{"compound": "quadruple perovskite TmCu₃Mn₄O₁₂", "method": "DFT-r2SCAN", "bulk modulus [GPa]": 234}
{"compound": "Al8GeO14", "space_group": "Pmc21", "method": "DFT-r2SCAN", "bulk modulus [GPa]": 137}